Computed values

formula & symmetry & system & functional & result \\
\hline
In$_{2}$GaV$_{3}$C$_{3}$Ge$_{3}$ & - & two-dimensional structure & MACE-MPA-0 (machine-learned potential) & enthalpy of formation 0.33 eV atom⁻¹ \\
Zr4AuN3 & P63/mmc, no. 194 & - & r²SCAN+SOC & DOS near E$_{F}$ (about ±0.4 eV) 0.382 states/eV per atom \\
NbCoAl(100) surface & No. 62 & 9.0 Å film & r²SCAN & workfunction 4.23 eV \\
Ba$_{2}$MgAu$_{4}$Zn$_{3}$ & No. 115 & neutral vacant Zn site (4-fold site), 30-atom cell, from the pure elements & PBEsol & E$_{form}$ 0.90 eV \\